4H-carborundum, (Be_Si + Mg_Si) complex, in its lowest form at each charge by HSE06 (remark: not checked against measurements) -> defect relaxation volume for q = 0 5.8 Å3, rate of change of formation energy with (001) in-plane biaxial tensile strain at charge 0 -111 meV/%, strain sensitivity of the defect formation energy under [100] uniaxial tensile stress, signed minimum over orientations (q = 0) -101 meV/%, highest slope of formation energy vs. tensile strain among defect orientations, uniaxial stress along [100], charge 0 24 meV/%